| compound | space group | system | functional | remark | result |
|---|---|---|---|---|---|
| ruthenium aluminide (RuAl) | Pm3̄m, #221 | substitutional Be impurity at the Ru site | RPBE on r2SCAN geometries | not checked against measurements | Be impurity formation energy, referenced to bulk Be and bulk Ru 0.84 eV |
| NbC | Fm-3m | interstitial Ni | DFT-r2SCAN | not checked against measurements | solution energy of Ni relative to bulk Ni 3.72 eV |
| Ti₂CN | I4₁/amd, #141 | substitutional Bi impurity at the Ti site, atomically ordered alloy | PBEsol on r2SCAN geometries | not checked against measurements | Bi impurity formation energy, referenced to bulk Bi and bulk Ti 9.31 eV |
| tungsten carbide (WC) | P6̄m2, #187 | N interstitial defect, most stable, N replaces an C atom and kicks it out, 1 C around N, host C displaced off lattice sites, N chemical potential from N₂ molecules in the gas phase | RPBE on rescaled r2SCAN geometries | not checked against measurements | E_sol (no ZPE) 4.14 eV; ZPE-corrected solution energy (ZPE from r2SCAN) 4.23 eV |
| interstitial In atom in amorphous hydrogenated silicon carbonitride, a-SiCN:H, containing 21 at.% H | - | charge state +1, EF at midgap, averaged over the lowest-energy site of each cell | PBEsol on r2SCAN geometries | not checked against measurements; the glass is a bond-switching model; the guest binds to a flaw of the glass in some cells; the glass settled further in some cells | solution energy relative to bulk In 1.12 eV; solution energy (atomic In reference) -1.61 eV |
| tantalum mononitride (TaN) | P6̄m2, #187 | substitutional La impurity at the Ta site, chemical-potential range limited by precipitation of the pure elements or by vacancies forming spontaneously, without other compounds as competing phases | optB86b-vdW on r2SCAN geometries | not checked against measurements; a structure wasn't relaxed in its final electronic state; may not be converged with the cell's size | heat of solution of bulk lanthanum at the Ta-rich limit 4.55 eV; heat of solution of bulk lanthanum at the N-rich limit 1.88 eV |
| TaB2 | P6/mmm | Ag on Ta's site | PBEsol on r2SCAN geometries | not checked against measurements | Ag impurity formation energy, referenced to bulk Ag and bulk Ta 4.09 eV |
| zirconium mononitride (ZrN) | Fm3̄m, #225 | Ir interstitial defect | PBEsol on r2SCAN geometries | not checked against measurements; it pushes an atom of N off its site | solution energy of Ir relative to bulk Ir 8.95 eV |
| vanadium aluminum carbide (V₂AlC) | P6₃/mmc, #194 | Rh interstitial defect | optB86b-vdW on r2SCAN geometries | not checked against measurements | solution energy of Rh relative to bulk Rh 2.03 eV |
| OsAl | Pm3̄m, #221 | substitutional Ru impurity at the Os site | optB86b-vdW on r2SCAN geometries | not checked against measurements | Ru impurity formation energy, referenced to bulk Ru and bulk Os -0.51 eV |
| nickel disilicide (NiSi₂) | Fm3̄m, #225 | substitutional Y impurity at the Ni site | RPBE on r2SCAN geometries | not checked against measurements | Y impurity formation energy, referenced to bulk Y and bulk Ni 4.13 eV |
| TaSi2 | P6222 | interstitial Nb | RPBE on r2SCAN geometries | not checked against measurements | solution energy of Nb relative to bulk Nb 5.14 eV |
| interstitial Nb atom in amorphous hydrogenated silicon carbonitride, a-SiCN:H, containing 39 at.% H | - | charge state +2, EF at midgap, averaged over the lowest-energy site of each cell | PBEsol on r2SCAN geometries | not checked against measurements; the glass is a bond-switching model; the glass settled further in some cells | solution energy relative to bulk Nb 3.87 eV; solution energy (atomic Nb reference) -3.84 eV |
| Ta₂AlC | P6₃/mmc, #194 | substitutional Zn impurity at the C site | PBEsol on r2SCAN geometries | not checked against measurements | solution energy of Zn relative to bulk Zn and diamond 5.42 eV |
| diniobium nitride (Nb₂N) | P3̄1m, #162 | substitutional Pt impurity at the N site, lowest-energy inequivalent site | RPBE on r2SCAN geometries | not checked against measurements | Pt impurity formation energy, referenced to bulk Pt and N₂ 6.05 eV |
| iridium interstitial in amorphous MgSiO₃ | - | charge state +1, EF at midgap, averaged over the lowest-energy site of each cell | r2SCAN+rVV10 on r2SCAN geometries | not checked against measurements; a learned potential made the glass; the glass settled further in some cells | solution energy relative to bulk Ir 4.12 eV; solution energy (atomic Ir reference) -3.45 eV |